Calculated properties

crystal, system, method, remark, energy of the segregated solute minus that of the solute on a substitutional site in bulk Mo [eV]
Mg at the Σ17 (530)[001] symmetric tilt grain boundary in bcc Mo, "substituting for Mo 1.9 Å from the boundary plane, one solute atom per 0.87 nm²", DFT-r2SCAN, this method missed its lab check, -0.36